First-principles data

[r2SCAN+rVV10] substrate-free ZrO2 film 6 cation layers thick, cut parallel to the (-111) plane of the monoclinic P21/c crystal, clean film with 2 Y on the Zr sublattice and 1 O vacancy per cell (A = 44 Å²), Y in the second-outermost cation layer (remark: not checked against measurements; includes a move of the O vacancy to the surface): shortest distance from Y to O vacancy = 4.58 Å, mean change in the bond vectors far from the dopants = 0.09 Å